Compound & Symmetry & System & Functional & Remark & Formation enthalpy [eV/atom] \\
\hline
trigonal MnCr₂O₈ & P-3 & 2D slab, number of layers: 1 & r²SCAN+rVV10 & - & -1.7 \\
tetragonal CdZn₃Se₄ & I-42m & - & DFT-LDA & - & -0.6 \\
orthorhombic V₂Zn₃HgGa₂ & Fmmm & - & DFT (PBEsol) & - & 0.0 \\
orthorhombic Ag₂SnTe₃ & Fdd2 & - & HSE06 hybrid DFT & doubtful: it includes the strain energy of another functional's geometry & -0.2 \\
hexagonal LaAuSi & P6₃/mmc & - & DFT (PBEsol) & - & -0.9 \\
cubic URe₃O₁₂ & Im-3m & - & HSE06 hybrid DFT & doubtful: it includes the strain energy of another functional's geometry & -1.8 \\
tetragonal RhPt₄ & I4/m & - & r2SCAN meta-GGA & - & 0.0 \\
tetragonal Zr₄Ni₄LiAg & P4/m & - & DFT (PBEsol) & - & -0.3 \\
orthorhombic Li₂MnBr₂Cl₂ & Pmm2 & - & SCAN & doubtful: it includes the strain energy of another functional's geometry & -1.7 \\
monoclinic Ag₃In₂GaSe₆ & C2 & - & HSE06 hybrid DFT & doubtful: it includes the strain energy of another functional's geometry & -0.6 \\
orthorhombic Hf₂ZrFe₆Al₃ & Immm & - & OFR2 & doubtful: it includes the strain energy of another functional's geometry & -0.3 \\
orthorhombic Sr₃AsBi & Pmmn & - & r²SCAN-L & doubtful: it includes the strain energy of another functional's geometry & -1.1 \\
Nb2MoZn & P4/mmm & - & PET-OMat-S (machine-learned potential) & - & 0.0 \\
orthorhombic Ti₅VRh₆ & Immm & - & r2SCAN meta-GGA & - & -0.8 \\
monoclinic AgAlS₂O₈ & C2/m & - & HSE06 hybrid DFT & - & -1.7 \\
CuPt3Co4O8 & R-3m & - & r2SCAN meta-GGA & - & -1.1 \\
tetragonal Mg₂AuGaSe₄ & I-42m & - & r2SCAN meta-GGA & - & -0.9 \\
monoclinic Ni₂AlP & P2₁/c & - & r2SCAN meta-GGA & - & -0.6 \\
monoclinic BaPdIn & C2/m & - & HSE06 hybrid DFT & doubtful: it includes the strain energy of another functional's geometry & -0.7 \\
Ti2FeIn & P4/mmm & - & DFT (PBEsol) & - & -0.3 \\
trigonal TlCdCrCl₆ & P312 & - & r2SCAN meta-GGA & - & -1.4 \\
orthorhombic Cd₂Hg₄Zn₆Te₉Se₃ & Fmm2 & - & DFT (PBEsol) & - & -0.3 \\
rhombohedral SnPbO₃ & R-3 & - & HSE06 hybrid DFT & doubtful: it includes the strain energy of another functional's geometry & -1.4 \\
tetragonal Cs₂GeF₂Cl₄ & I4/mmm & - & DFT (PBEsol) & - & -1.9 \\
Ca3IrAl3Si2 & P-62m & - & rev-vdW-DF2 & doubtful: it includes the strain energy of another functional's geometry & -0.6 \\
tetragonal CaScSb & I4/mmm & - & MACE-MPA-0 (machine-learned potential) & - & -0.8 \\
monoclinic LaHS₂ & P2₁/m & - & optB88-vdW & - & -1.6 \\
cubic MgCu₄Bi & F-43m & - & r²SCAN+rVV10 & - & 0.0 \\
CdHg2SSe2 & Cmc21 & - & N12 & - & -0.3 \\
Fe2Pt3 & Fdd2 & - & DFT-LDA & doubtful: it includes the strain energy of another functional's geometry & 0.0 \\
BaSrBiAt & R3m & - & PET-MAD-S 1.6 (machine-learned potential) & - & -1.5 \\
K2AgAuZrTe4 & C222 & - & BLYP & - & -0.8 \\